Calculated properties

| formula | case | functional | remark | ¹⁷O quadrupole coupling C_Q (eQV_zz/h) [MHz] | quadrupolar asymmetry parameter ηQ |
|---|---|---|---|---|---|
| non-crystalline InGaZnO4 formed by cooling at 3 kelvin per picosecond | O atom (bonded to 2 In, 1 Ga and 1 Zn; to 2 In and 1 Ga without the defect; 2.67 Å from the defect) at interstitial H (charge -1; as a hydroxyl; nearest metals In at 2.5 Å, In at 2.5 Å, In at 2.7 Å, Zn at 2.8 Å and Zn at 2.8 Å) | r2SCAN | such values missed their lab check; a learned potential made the glass; it may ionize in a larger cell; metals trap two of the electrons, and in HSE06 such forms are almost never as stable as charge +1; includes a lasting rearrangement of the glass | 4.16 | 0.05 |